According to EAM (force field), Ta3Ti2W3 (Immm) (under uniaxial strain of -1.6% in the [001] direction) has an energy relative to the unstrained structure of 3.176 meV per atom and a uniaxial stress (+ tensile, − compressive) of -3.709 GPa.

At the DFT (LDA) level, H3LiO2 (C2/m) (-0.75% (001) biaxial strain) shows an energy relative to the unstrained structure of 0.164 meV per atom and a mean in-plane stress σ∥ (positive = tensile) of -0.485 GPa.